{"formula": "SiC (carborundum)", "sg": "F4̄3m", "case": "shear plane (111), shear direction [1̄1̄2], remaining stresses zero", "xc": "r²SCAN", "length of the most stretched Si–C bond at 0% shear strain [angstrom]": 1.886, "length of the most stretched Si–C bond at 1.4% shear strain [angstrom]": 1.886, "length of the most stretched Si–C bond at 3.5% shear strain [angstrom]": 1.887, "length of the most stretched Si–C bond at 7% shear strain [angstrom]": 1.891, "length of the most stretched Si–C bond at 10.5% shear strain [angstrom]": 1.897, "length of the most stretched Si–C bond at 14% shear strain [angstrom]": 1.908}
{"formula": "cubic Laves phase Al₂Ca", "case": "orientation-averaged, single crystal, diffuse surface scattering (p = 0)", "xc": "r2SCAN + a Boltzmann size-effect model", "remark": "not checked against measurements; its bulk resistivity comes from a calculation that missed its lab check", "resistivity at 295 K for a film thickness of 5 nm [uOhm cm]": 20.7, "resistivity at 295 K for a film thickness of 10 nm [uOhm cm]": 15.4, "resistivity at 295 K for a film thickness of 20 nm [uOhm cm]": 12.6, "resistivity at 295 K for a film thickness of 50 nm [uOhm cm]": 10.9}
{"formula": "clean C54-TiSi₂(001) surface", "case": "reaction C4H7O* → C3H7* + CO* at a full inhibitor layer of butanal (bound by butanal → C4H7O* + H*; 3.8 per nm²), surface cell area 1.57 nm²", "xc": "r2SCAN+rVV10", "remark": "this method missed its lab check on layers' densities and losses; the slab has a lower form", "energy barrier [eV]": 1.55}
{"formula": "N in place of O at the 180° domain wall on (010) in polar orthorhombic (Pca21) Hf0.5Zr0.5O2", "case": "with the tetragonal pattern kept and the polar layers in register, cations ordered in planes that alternate along c, charge -1, defect at (0.25, 0.75, 0.25) of the non-polar parent's cell, 3-fold O site, one defect per 53 Å² of wall", "xc": "LDA on r2SCAN+rVV10 geometries", "remark": "not checked against measurements; the wall slides freely from some places; the wall is held partway through a step, so it depends on the defects' spacing; uncorrected for its images' field, which can attract the wall", "domain-wall binding energy of the defect (positive = bound) [eV]": 0.375}
{"formula": "gaseous SiH2Cl2", "case": "name: dichlorosilane (DCS)", "xc": "ωB97M-V//ωB97X-D3(BJ)", "remark": "not checked against measurements", "vertical photodetachment energy of the anion [eV]": 2.47}
{"formula": "amorphous Al2O3 with 7.2 OH per nm²", "case": "reaction [C4H9O3P]H* + HfCl4 → [C4H9O3P]HfCl3* + HCl at a full inhibitor layer of butylphosphonic acid (bound by BuPO3H2 + OH* → PC4H10O3* + H2O; 5.4 per nm²), 1.11 nm² cell, gas at 10 Pa", "xc": "transition-state theory on rev-vdW-DF2//r2SCAN+rVV10", "remark": "not checked against measurements; from a constrained structure, not a true saddle; one patch of a glass that a learned potential made; the reference layer relaxed to a lower form; the slab has a lower form; the top may be a constrained point on the way into the layer; with estimated vibrations", "Arrhenius activation energy Ea with the adsorbed state as initial state, T = 250 °C [eV]": 0.80, "log10 of the forward rate constant from the adsorbed state (s⁻¹) at 250 °C": 4.8, "log10 of the reactive uptake coefficient at 250 °C": -9.3}
{"formula": "beta-trisilicon tetranitride", "case": "silicon vacancy paired with silicon-site phosphorus (V_{Si}–P_{Si}), charge -3, atom: N with 1 P at 1.50 Å and 1 Si at 1.64 Å, 1.5 Å from the defect", "xc": "HSE06 ΔSCF on r2SCAN geometries", "remark": "such values missed their lab check", "ΔEB(N 1s) relative to the same site in the perfect lattice [eV]": -2.68, "N 1s XPS chemical shift vs. the mean of all nitrogen sites in the defect-free crystal [eV]": -2.99}
{"formula": "anatase (titanium(IV) oxide)", "case": "titanium-site bismuth (Bi_{Ti}), ground-state structure at each charge state q", "xc": "HSE", "remark": "not checked against measurements", "variation in defect formation energy with Fermi level at the top of the valence band, charge state +1, isotropic volume change of -1.5% [meV]": 228, "change in defect formation energy at -2% biaxial strain in the (001) plane for charge state +1, with the Fermi level at the VBM [meV]": 175, "change in defect formation energy at -1% strain under uniaxial stress along [100], charge state +1, Fermi level at the VBM [meV]": 35}
{"formula": "S vacancy near the interface between amorphous SiO₂ and monolayer MoS₂, SiO₂ on top", "case": "1.5 Å deep in single-layer MoS₂ (interface 2), Mo-coordinated site, CN = 3", "xc": "HSE06+D3(BJ)", "remark": "one site in one model; the defect moves or rebonds away from this site; includes a wider rearrangement of the stack; not converged with the cell's size; this method missed its lab check", "spacing of the (q/q−1) and (q+1/q) charge transition levels, U_eff = ε(q/q−1) − ε(q+1/q), at q = +1 [eV]": 0.33}
{"formula": "interstitial oxygen in amorphous indium gallium zinc oxide (In:Ga:Zn = 2:1:2)", "case": "site relaxing to a peroxide at q = 0, first O: d(O–Zn) = 1.99, 1.99 Å, second O: d(O–Zn) = 1.96 Å, d(O–In) = 2.24 Å", "xc": "HISS", "remark": "a learned potential made the glass; not checked against measurements, and a related check on crystals missed; a single hole may be bound too weakly; one site in one model; a lower form of another sort isn't counted", "effective correlation energy U [eV]": -1.43}
{"formula": "bixbyite In2O3", "sg": "Ia-3", "case": "Mg on In's site next to a vacancy of O, charge +2, spin 1/2, on the In site with 6 O at a mean 2.19 Å, about C1 symmetry, nucleus: In with 6 O at 2.12 to 2.36 Å, 4.62 Å from the atom with the most spin", "xc": "r2SCAN on HSE06 geometries", "remark": "the isotropic part lacks core polarization", "A_iso(¹¹⁵In) [MHz]": -128, "axial component of the ¹¹⁵In hyperfine tensor, (A∥ − a_iso)/2 [MHz]": 3.59}
{"formula": "an antiparallel bilayer of PtS2 midway between AbC AcB and AbC BaC stacking", "case": "under a vertical pressure of 4 GPa, sites lettered from the bottom, anions in capitals", "xc": "DFT-LDA", "remark": "not checked against measurements", "relative enthalpy H_rel (reference: AbC AcB stacking) [meV per unit cell]": 61.38, "vertical separation between the closest atomic planes of neighboring layers [angstrom]": 2.446}
{"formula": "wurtzite ZnO with 41.7% Ca on the cation sublattice", "case": "stress-free, Zn₂₈Ca₂₀O₄₈ SQS supercell, one configuration, monodomain", "xc": "DFT-LDA", "remark": "not checked against measurements", "piezoelectric modulus e33 [C m⁻²]": 2.42, "piezoelectric modulus e31 [C m⁻²]": -0.66, "piezoelectric modulus e15 [C m⁻²]": -0.34, "piezoelectric modulus e31,f of a laterally clamped film [C m⁻²]": -3.27}
{"formula": "cleavage of the Ge–H bond in the Ge(SiH₃)(OH)₂–H cluster model of SiGe by HF₂⁻ in aqueous solution", "case": "3 extra explicit H2O, [etchant] = 1 M, associative pathway", "xc": "ωB97M-V/SMD//B3LYP-D4", "remark": "this method missed its lab check", "E_elec(RC) rel. to isolated reactants [kJ/mol]": -47.7, "ΔEel(separated reactants → TS1, Ge–F formation + H transfer) [kJ/mol]": -11.1, "ΔEel(separated reactants → intermediate adduct) [kJ/mol]": -27.5, "ΔEel(TS2, Ge–H cleavage + H transfer) vs. separated reactants [kJ/mol]": 47.9, "electronic energy of the post-reactive complex measured from the reactants at infinite separation [kJ/mol]": -73.9}
{"formula": "gas-phase dissociative ionization e⁻ + GeCl2(SMe2) → GeCl2 + Me2S⁺ + 2 e⁻", "xc": "r2SCAN-D4//ωB97X-D3(BJ)", "remark": "not checked against measurements", "thermochemical threshold at 0 K [eV]": 9.27}
{"formula": "the aqueous cleavage of the Ge-O bond of GeCl2(OH)-OGeH3 (a cluster model of GeO2) by acid hydrolysis with H3O⁺", "case": "3 further explicit waters, etchant at 1 mol/L, associative path", "xc": "LC-ωPBE-D3(BJ)/SMD//B3LYP-D4", "remark": "this method missed its lab check; in ωB97M-V/SMD it lies below a neighboring minimum, so is no barrier from that side", "G_rel of the 2nd TS (H transfer, 25 °C, reference: reactants at infinite separation) [kJ/mol]": 47.7, "ΔG(separated reactants → H-transfer TS3) at 25 °C [kJ/mol]": 46.8}
{"formula": "CaHgPb", "sg": "P6₃/mmc", "case": "r²SCAN geometry", "xc": "r2SCAN + Boltzmann transport with a constant mean free path", "remark": "this method missed its lab check", "apparent charge-carrier density from the modulus of the mean Hall constant at 295 K [×10²² cm⁻³]": 1.67, "Hall mobility per nm of mean free path at 295 K [cm² V⁻¹ s⁻¹]": 1.70}
{"formula": "chlorine-terminated m-HfO₂(1̄11) with a Cl surface density of 9.2 nm⁻²", "case": "reaction Hf* + Cl* + HNMe2(g) → Hf(NMe2)* + HCl(g) at a top Hf atom (originally bonded to 4 O and 3 Cl), 1.31 nm² supercell", "xc": "r2SCAN+rVV10", "remark": "not checked against measurements; includes the strain of a crowded layer; may include a rearrangement of the surface", "reaction energy of ligand uptake [eV]": 0.49}
{"formula": "gaseous Al(SiCl3)Cl2", "case": "name: dichloro(trichlorosilyl)aluminium", "xc": "ωB97M-V//ωB97X-D3(BJ)", "energy of the rearranged cation relative to the cation at the neutral geometry [eV]": -1.29, "energy of the relaxed anion relative to the anion at the neutral geometry [eV]": -1.01}
{"formula": "AlH₂Cl* -> AlHCl* + H* on γ-TiAl(110) with Al termination", "xc": "rev-vdW-DF2", "remark": "this method puts whole depositions too far uphill; a bond is so stretched that an adsorbate may be little more than its pieces", "reaction energy at infinite separation of the adsorbed species [eV]": -0.27}
{"formula": "Si₂ON₂ (disilicon dinitride oxide)", "sg": "Cmc2₁", "case": "silicon-site gold (Au_{Si}), each chemical potential set to the energy per atom of the pure element", "xc": "r2SCAN with HSE06 band edges", "remark": "not converged with the cell's size; not checked against measurements", "formation energy (EF = Eg/2) [eV]": 9.59, "lowest-formation-energy charge state at midgap [e]": -1}
{"formula": "a-SiO₂ with 1.4 free OH/nm²", "case": "reaction Si* + Htfac(g) → Si(tfac)* + H* (on O) (tfac = trifluoroacetylacetonate) at a top Si atom (originally bonded to 4 O), 1.45 nm² supercell", "xc": "HSE06-D3(BJ)//r2SCAN+rVV10", "remark": "not checked against measurements; one patch of a glass that a learned potential made; the site is in a strained three-membered ring; the surface is metastable, as it has a lower form", "reaction energy of ligand uptake [eV]": -1.49}
{"formula": "Ce-doped monoclinic HfO₂ (P21/c) with 6.25% of cation sites substituted", "case": "epitaxially strained to the (001) plane of the polar phase at 0% biaxial strain, in its own lowest-energy orientation, single Hf₃₀Ce₂O₆₄ SQS", "xc": "HSE06 on r2SCAN+rVV10 geometries", "remark": "not checked against measurements", "highest occupied energy level vs. that of the ferroelectric Pca2_1 film, aligned on the anions [eV]": -0.05, "ΔEC relative to the polar Pca21 film (aligned at the anions) [eV]": 0.10}
{"formula": "Cl at the Σ5 (210)[001] symmetric tilt grain boundary in fcc Rh", "case": "1.24 solute atoms per nm²", "xc": "RPBE", "remark": "the same calculation in r2SCAN missed its lab check", "lowest segregation energy E_seg,min with respect to the most stable solute site in bulk Rh (negative if bound) [eV]": -1.45}